Calculated properties

Compound  Case  Functional  Remark  Result
Mn incorporated on the Si sublattice where Si-terminated CoSi2(111) meets Ta-terminated WC-type TaN(0001) in a coincidence lattice  one solute atom per 0.86 nm², matched at 7:12 surface cells, rotated by 10.9°, TaN strained by -2.2% and -2.2%  DFT (r2SCAN)  not checked against measurements; an idealized interface, with no sites tried inside the TaN  ΔE_seg for the lowest-energy segregation site, bulk CoSi2 substitutional reference (negative = attractive) -0.36 eV
P substituting for Co at the coincidence interface of Si-terminated CoSi2(111) with N-terminated wurtzite AlN(000-1)  one solute atom per 1.10 nm², matched at 9:13 surface cells, rotated by 13.9°, AlN strained by 0.7% and 0.7%  DFT-PBEsol  not checked against measurements; an idealized interface, with no sites tried inside the AlN  ΔE_seg for the lowest-energy segregation site, bulk CoSi2 substitutional reference (negative = attractive) -0.21 eV
Mn on an interfacial Si site (coincidence interface, Si-terminated CoSi2(111) / Ru(0001))  substituting on the most open Si site, one solute atom per 0.86 nm², matched at 7:13 surface cells, rotated by 5.2°, Ru strained by 2% and 2%  DFT (r2SCAN)  not checked against measurements; an idealized interface, with no sites tried inside the Ru  E_seg vs. substitutional solute in bulk CoSi2 (E_seg < 0: segregation favored) -0.30 eV
CoSi2(111)/bilayer graphene coincidence interface with Si-terminated CoSi2, Mo on a Si site  one solute atom per 1.10 nm², matched at 3:7 surface cells, rotated by 10.9°, graphene strained by 0.1% and 0.1%  rev-vdW-DF2  not checked against measurements; an idealized interface, with no sites tried inside the graphene  ΔE_seg for the lowest-energy segregation site, bulk CoSi2 substitutional reference (negative = attractive) -0.23 eV
Cu replacing Si at the Σ3 (112)[1-10] symmetrical tilt grain boundary in C1 CoSi2  substituting on the most open Si site, one solute atom per 1.04 nm²  DFT (r2SCAN)  not checked against measurements  E_seg vs. substitutional solute in bulk CoSi2 (E_seg < 0: segregation favored) -0.85 eV